## amorphous HfO2 with 6.7 OH per nm², reaction O-H* + HfCp(NMe2)3 → O-Hf(C5H5)(NMe2)2* + HNMe2 (HfCp(NMe2)3 = (cyclopentadienyl)tris(dimethylamido)hafnium) at a full inhibitor layer of octylphosphonic acid (bound by OctPO3H2 + OH* → PC8H17O3* + H* + H2O; 5.0 per nm²), less one molecule per cell,, 1.19 nm² cell, gas at 10 Pa
transition-state theory on r²SCAN+rVV10 results
remark: not checked against measurements; from a constrained structure, not a true saddle; one patch of a glass that a learned potential made; the reference layer relaxed to a lower form; with estimated vibrations
log₁₀ of the Arrhenius prefactor for the surface reaction starting from the adsorbed state, in s⁻¹, at 250 °C: 8.1
base-10 logarithm of the unimolecular rate constant from the adsorbed state in s⁻¹ at 250 °C: -63.5